Computed values

In<sub>5</sub>N<sub>2</sub>P<sub>3</sub> (Imm2) ([100] axis strained uniaxially by -2.25%) was studied in DFT-PBEsol, where its strain energy per atom equals 3.593 meV per atom and its σ<sub>uniaxial</sub> (tensile > 0) equals -2.413 GPa.

Within MACE-MPA-0 (machine-learned potential), HfZr2Nb2N5 (R3m) (+0.5% uniaxial strain along [0001]) is found to have a strain energy per atom of 0.199 meV per atom and a σ<sub>uniaxial</sub> (tensile > 0) of 1.115 GPa.

MgO<sub>2</sub>Zn (R-3m) (-1% (0001) biaxial strain) was studied in MACE-MPA-0 (machine-learned potential), where its strain energy per atom equals 2.093 meV per atom and its mean in-plane stress (negative in compression) equals -3.454 GPa.

Within EAM (force field), Co<sub>2</sub>Fe<sub>3</sub>Pd<sub>2</sub> (R3m) ([0001] axis strained uniaxially by -3.6%) is found to have a strain energy per atom of 11.37 meV per atom and a σ<sub>uniaxial</sub> (tensile > 0) of -8.021 GPa.

Within DFT-PBE, yttrium scandate (P6<sub>3</sub>/mmc) ((0001) plane strained biaxially by +3%, remaining dimensions unchanged) is found to have a strain energy per atom of 25.85 meV per atom and a mean in-plane stress (negative in compression) of 9.605 GPa.

KLaTe<sub>2</sub> (R-3m) ([1-100] axis strained uniaxially by +1%) was studied in revPBE, where its strain energy per atom equals 0.427 meV per atom and its σ<sub>uniaxial</sub> (tensile > 0) equals 0.341 GPa.

rubidium hexafluorosilicate (Fm-3m) (+1% strain along the [111] axis, no transverse cell relaxation) was studied in DFT-PBEsol, where its strain energy per atom equals 0.112 meV per atom and its σ<sub>uniaxial</sub> (tensile > 0) equals 0.369 GPa.

Within PET-OMAD-S (machine-learned potential), CdPbTe<sub>2</sub> (R-3m) (-0.5% (11-20) biaxial strain) is found to have a strain energy per atom of 0.358 meV per atom and a mean in-plane stress (negative in compression) of -0.365 GPa.

MoO<sub>9</sub>W<sub>2</sub> (Cmmm) (+3% (001) biaxial strain) was studied in PET-OMat-S (machine-learned potential), where its strain energy per atom equals 34.99 meV per atom and its mean in-plane stress (negative in compression) equals 11.36 GPa.

GeSn (Imm2) ([010] axis strained uniaxially by +2.4%) was studied in GFN1-xTB (tight binding), where its strain energy per atom equals 2.812 meV per atom and its σ<sub>uniaxial</sub> (tensile > 0) equals 1.352 GPa.

Within PET-OMAD-S (machine-learned potential), AgCuNi<sub>4</sub>Sn<sub>2</sub> (P4/mmm) ([100], [001] shear strain component = +0.75%) is found to have a strain energy per atom of 0.224 meV per atom and a σ<sub>shear</sub> of 0.700 GPa.

Within DFT (LDA), 2H-copper gallium oxide (-1% (11-20) biaxial strain) is found to have a strain energy per atom of 3.154 meV per atom and a mean in-plane stress (negative in compression) of -4.525 GPa.